When a 180° domain wall of (010) orientation in HfO2 in its polar orthorhombic Pca2_1 structure (with the tetragonal pattern reversed and the polar layers in register, which is locally Pbca, strained across the polar axis by +3% along a and 0% along b) is calculated with PBEsol (remark: not checked against measurements), the domain wall formation energy per unit area is 7.4 mJ/m², the barrier for the whole wall to move one step, with oxygen staying in its cation tetrahedron is 700.9 mJ/m² and the polarization discontinuity across the wall, O retained in its cation tetrahedron is 95.0 μC cm⁻².